First-principles data

Within HSE06 hybrid DFT, W substituting for Zr in Zr2AgSe4 (I41/amd) (1 in 8) is found to have a substitutional energy of 3.07 eV.

A (0 0 1)-oriented surface of scheelite-type UGeO₄ (5.5 Å thick) was studied in PBEsol+SOC, where its ionization energy equals 4.26 eV.

Mo₄C₃ (R3m, no. 160) was studied in r2SCAN+SOC, where its calculated band gap equals 0.00 eV.

Within HSE06 hybrid DFT, a (1 0 0)-oriented surface of Ga₃NAsSb (Imm2, no. 44) (5.6 Å thick) is found to have an electron affinity of 4.51 eV.